{"formula": "α-quartz SiO₂", "sg": "P3₂21", "case": "O-As pair (Oᵢ–As_Si), charge -1, C1 symmetry, atom: the defect's O, with 1 Si and 1 As as neighbours", "xc": "r²SCAN", "bond angle θ(Si-O-As) [°]": 101}